{"compound": "MoSeS", "space_group": "P3̄m1, No. 164", "method": "PET-OMat-S+D3(BJ) (machine-learned potential)", "volume [A^3/atom]": 18.6}
{"compound": "MgHgSeTe", "space_group": "R3m", "method": "GW (G₀W₀@PBEsol)", "calculated E_g [eV]": 0.84}